Computed values

1. AlN(10-10) fully covered by NH2 on the top Al sites and H on the top N sites, one per site, reaction N-H* + AlMe3 → N-AlMe2* + CH4 (first ligand exchange), lateral cell area of 0.93 nm²: HSE06-D3(BJ)//r2SCAN+rVV10 (remark: not checked against measurements) adsorption energy before reaction (negative if bound) -1.54 eV, energy change from the separated reactants to the separated products, at the energetically preferred site found -2.70 eV
2. N2H4 adsorbed on Si(111), with one CH3 on each top Si atom, coverage 0.87 per nm², intact: rev-vdW-DF2//r2SCAN+rVV10 (remark: not checked against measurements) ΔE_ads (negative means binding) -0.19 eV
3. hydrogen interstitial close to the amorphous HfO2/amorphous InGaZnO4 interface, 3.3 Å into the amorphous HfO2 from interface 2, bonded to 1 O in charge +1 and to 1 Hf + 1 In in charge -1, EF at the VBM of amorphous InGaZnO4, vs. H2 molecules: r²SCAN (remark: one site in one model; its depth differs with its charge; not checked against measurements) E_form(q = -1) 3.34 eV
4. oxygen vacancy with 2 incorporated hydrogen atoms near the interface of amorphous HfO2 on amorphous InGaZn4O7, z = 1.8 Å into amorphous HfO2, with z = 0 at interface 1: r²SCAN (remark: one site in one model; the defect moves or rebonds away from this site; a lower structure may be missing; the passivant doesn't stay bonded at the defect; not checked against measurements) BE (positive if bound) vs. 2 separate interstitial H 4.7 Å into a-HfO2, EF set at the a-InGaZn4O7 VBM -2.20 eV, E_bind (>0 if bound) with respect to 2 separate H_i at 4.7 Å inside a-HfO2, EF at the a-InGaZn4O7 mid-gap -2.20 eV, BE (positive if bound) vs. 2 separate interstitial H 4.7 Å into a-HfO2, EF set at the a-InGaZn4O7 CBM -2.20 eV
5. surface reaction CH3C(C)C(C)(CH3)O_ads → CH3C(C)C(CH3)O_ads + C_ads over Ru(0001): r2SCAN+rVV10//rev-vdW-DF2 (remark: the same calculation in rev-vdW-DF2 missed its lab check) activation barrier relative to the adsorbed reactant 0.74 eV
6. PF3 elimination from gaseous IrCl(PF3)2⁺ yielding IrCl(PF3)⁺: ωB97M-V//ωB97X-D3(BJ) (remark: not checked against measurements) energy of dissociation at 0 K 2.29 eV
7. first transition state in the aqueous cleavage of the Si-N bond of Si(NHSiH3)2(NH2)-NH2 (a cluster model of silicon nitride) by HF with H3O⁺, 3 further explicit waters, etchant at 1 mol/L, its parts already together, associative path; at this point: Si-F forms and 2 H transfers: ωB97M-V/SMD//B3LYP-D4 Wiberg bond order (WBO) of the silicon–nitrogen bond to the leaving group 0.51, charge of the central Si in Knizia's intrinsic atomic orbital scheme 1.75 e, IAO partial charge of the leaving nitrogen atom -0.77 e, WBI(Si–F, forming) 0.14
8. gaseous ZrCl2(OMe), name: dichloro(methoxo)zirconium: B2GP-PLYP-D3(BJ)//ωB97X-D3(BJ) (remark: not checked against measurements) vertical ionization potential 7.32 eV, adiabatic ionisation potential (AIP) 7.10 eV, E(neutral) − E(anion) with both at the neutral equilibrium geometry 0.85 eV, electron affinity (adiabatic) 0.91 eV, anion vertical detachment energy 0.96 eV
9. non-crystalline Ga-Zn oxide of metal composition Ga:Zn = 1:5, Zn atom (bonded to 4 O; 3.16 Å from the defect) at interstitial H (charge -1; as H on metal; nearest metals Zn at 1.6 Å, Zn at 2.7 Å, Zn at 2.8 Å, Zn at 3.0 Å and Zn at 3.2 Å): r²SCAN (remark: not checked against measurements; a learned potential made the glass; usually not the lowest form at this charge; includes a lasting rearrangement of the glass; without the cell's charged background, about 0.2 eV higher per unit of positive charge; with the core hole its sign may differ) ΔEB(Zn 1s, initial state) with respect to the pristine-film Zn average 0.04 eV, ΔEB(Zn 1s, initial state) with respect to the same site in the defect-free cell -0.10 eV
10. a vacancy of O at the 180° domain wall on (010) in polar orthorhombic (Pca21) HfO2, with the tetragonal pattern kept and the polar layers in register, charge 0, defect at (0.25, 0.75, 0.25) of the non-polar parent's cell, 3-fold O site, one defect per 53 Å² of wall, wall moving with oxygen staying in its cation tetrahedron: r2SCAN on r2SCAN+rVV10 geometries (remark: not checked against measurements) domain-wall step barrier through the defect, easier direction 0.131 eV, activation energy for the domain wall to step through the defect (harder direction) 0.131 eV, ΔE_barrier for the DW to pass the defect, overall, easier direction 0.352 eV, maximum cumulative energy rise as the domain wall passes the defect, harder direction 0.352 eV, domain-wall propagation barrier in the absence of the defect, at equal wall area 0.282 eV
11. H substituting for O in an orthorhombic Hf0.5Zr0.5O2 stack between TiN(111) electrodes with 5.6 nm⁻² excess O, distance to the outermost electrode plane 1.9 Å, interface 1, neighbours: 2 Hf, 3 Ti, sheet density 6.3×10¹³ cm⁻²: PBEsol (remark: one site in one model; the oxide holds a little charge at the Fermi level; only its sign was checked against measurements) ΔΦe, positive for increasing effective work function 0.08 eV
12. the gas-phase dissociation GeCl3(NiPr2)⁺ → GeCl2(NiPr2) + Cl⁺: ωB97M-V//ωB97X-D3(BJ) (remark: not checked against measurements) energy of dissociation at 0 K 8.69 eV
13. elementary step C2H6* → C2H5* + H* on Si-terminated MoSi2(10-11) (hexagonal phase): RPBE//rev-vdW-DF2 (remark: the reactant is unbound in this method, so this means little) activation barrier relative to the adsorbed reactant 1.77 eV
14. the reaction AlBr* + H* → Al* + HBr* on Al-terminated γ-TiAl(110): rev-vdW-DF2 (remark: this method missed its lab check; only an estimate, as no saddle converged) energy barrier measured from the isolated adsorbed reactants 2.51 eV
15. Ta2N [P-3m1], randomly placed Mo atoms on Ta sites, 12.1 per 100 lattice sites, or 18% of the Ta sites: PBEsol (remark: a cell changed shape, which a film might not allow) typical Mo–Mo NN distance 2.93 angstrom, typical distance d(Mo–N) to the closest N atom 2.15 angstrom, typical distance d(Mo–Ta) to the closest Ta atom 2.86 angstrom, typical N–N NN distance 2.96 angstrom, typical distance d(N–Ta) to the closest Ta atom 2.14 angstrom, typical Ta–Ta NN distance 2.89 angstrom
16. amorphous In-Ga-Zn oxide (In:Ga:Zn = 3:1:2), Ga atom (bonded to 4 O; 3.52 Å from the defect) at an O vacancy holding one H (charge +1; as H on metal; the missing O was bonded to 1 In and 3 Zn; nearest metals Zn at 2.0 Å, In at 2.1 Å, Zn at 2.4 Å, Zn at 2.5 Å and Zn at 3.4 Å): r²SCAN (remark: such values missed their lab check; a learned potential made the glass) C_Q(⁷¹Ga) 16.3 MHz, quadrupolar asymmetry parameter ηQ 0.58